Crystal	Case	Functional	Remark	Surface deformation energy [eV]	Distortion energy of the adsorbate, E_dist,ads [eV]	Interaction term of the adsorption energy, with adsorbate and surface in their deformed geometries [eV]	Dispersion component of the adsorption energy from the nonlocal correlation functional [eV]	Change in zero-point energy upon adsorption [eV]	Highest adsorbate harmonic frequency [1/cm]
adsorbed TaCl₅ on bare Ta(110)	coverage 0.81 per nm², intact	r2SCAN+rVV10	at best metastable, as a reacted form is lower in r2SCAN+rVV10	0.35	2.86	-8.93	-0.94	0.01	334